First-principles data

We ran DFT (r2SCAN) on VWMn4 (space group No. 216) and found that its ⟨q_Bader⟩(V) is 0.98 e, its ⟨q_Bader⟩(W) is -0.16 e and its ⟨q_Bader⟩(Mn) is -0.21 e.
When Ce2NiF10·8H2O (space group P21/c) is calculated with r²SCAN+U+rVV10, the Bader volume averaged over Ce sites is 13.8 Å³, the Bader volume averaged over Ni sites is 8.9 Å³, the Bader volume averaged over O sites is 16.4 Å³, the Bader volume averaged over H sites is 1.7 Å³ and the Bader volume averaged over F sites is 13.1 Å³.
When Gd3NbO7 (space group Pnma) is calculated with DFT (r2SCAN), the average volume per atom is 13.7 Å³ per atom.
When Rh5GeSi2 (space group No. 55) is calculated with DFT (r2SCAN), the EFG Vzz (Ge) is 7.93 ×10²¹ V/m², the EFG asymmetry (Ge) is 0.31, the magnitude of e²qQ/h at the Ge site is 37.6 MHz, the max. NQR freq. (Ge) is 6.22 MHz, the EFG Vzz (Si) is 4.37 ×10²¹ V/m² and the EFG asymmetry (Si) is 0.19.
We ran r²SCAN+rVV10 on MnC6N2H4Br2 (space group No. 4) and found that its valence band DOS mass is 5.8 m_0, its effective density of states at the valence band edge at 300 K is 3.5e+20 cm^-3 and its E(VB) − E(VB−1) in the spin channel of the valence-band maximum is 0.00 eV.
We ran r²SCAN+rVV10 on the 121Sb Mössbauer spectrum of Cs4Na2BiSb (space group No. 187) and found that its isomeric shift of Sb referred to InSb is 0.85 mm/s, its Mössbauer quadrupole coupling of antimony is 1.82 mm/s, its EFG Vzz (Sb) is -4.16 ×10²¹ V/m² and its EFG asymmetry (Sb) is 0.00.
We ran DFT (r2SCAN) on Y3IrZn3 (space group C2/m) and found that its lightness (L*) is 78, its CIELAB a* is 0.00, its b* is 6 and its C* value in CIELAB color space is 6.
When CrMnFeAs (space group F-43m) is calculated with DFT (r2SCAN), the average volume per atom is 12.7 Å³ per atom.
We ran DFT (r2SCAN) on La3CeO4Se3 (space group No. 38) and found that its enthalpy of formation is -3.11 eV per atom.
We ran DFT (r2SCAN) on Sc2Co3Ge4 (space group Cmce) and found that its Ge 4p orbital occupancy per atom is 3.0 and its barycentre of the filled part of the Ge 4p band referenced to the Fermi energy is -3.66 eV.
We ran DFT (r2SCAN) on Cu2AsSe4 (space group No. 111) and found that its shortest Cu–Se bond length is 2.38 Å and its shortest As–Se bond length is 2.39 Å.
We ran hybrid DFT (HSE06) on KTaF6 (space group No. 132) and found that its computed Eg is 8.63 eV.
When SrCr3O(PO4)3 (space group No. 11) is calculated with r²SCAN+U, the enthalpy of formation is -2.62 eV per atom.
We ran r²SCAN+rVV10 on CsSrAsSe4 (space group No. 11) and found that its enthalpy of formation is -1.13 eV per atom.
We ran DFT (r2SCAN) on Mg2Ir2Si (space group No. 71) and found that its real relative permittivity (n² − k²) at 633 nm is -2.5 and its Im(ε) at 633 nm is 9.9.
We ran DFT (r2SCAN) on CaY2Pd9 (space group No. 123) and found that its resistivity–mean free path product along the worst axis is 17.5 ×10⁻¹⁶ Ω m².